Co₂InGe(110) surface (Fm3̄m) by DFT-r2SCAN => E_vac − EF 4.46 eV
MnRh₄Ge₂(011̄8) surface (R3̄m) by DFT-r2SCAN => E_vac − EF 4.59 eV
Pt₂Si(001) surface (I4/mmm) by DFT-r2SCAN => E_vac − EF 5.07 eV [lab value: Pt2Si (I4/mmm): work function 5.6 eV (approximate mid-value of reported values)]
LaTi₆O₁₂(001) surface (C2/m) by DFT-r2SCAN => E_vac − EF 2.55 eV
CaPd₃Si₂(201) surface (C2/m) by DFT-r2SCAN => E_vac − EF 3.02 eV
Ti3NbAl2 (P-3m1), (10-12) surface by DFT-PBEsol => E_vac − EF 4.31 eV
RuGe2 (C2/m), (111) surface by DFT-r2SCAN => E_vac − EF 4.69 eV
TlSc₄S₃(101̄2) surface (P6₃/mmc) by DFT-r2SCAN => E_vac − EF 3.43 eV
MoMnAs₂(101) surface (P2₁/m) by DFT-r2SCAN => E_vac − EF 4.76 eV
Zr2Si (I4/mcm), (001) surface by DFT-r2SCAN => E_vac − EF 4.22 eV
Ti2Ta3W (P-1), (01-1) surface by DFT-r2SCAN => E_vac − EF 4.67 eV
Ti3Sn (Pm-3m), (211) surface by DFT-r2SCAN => E_vac − EF 3.92 eV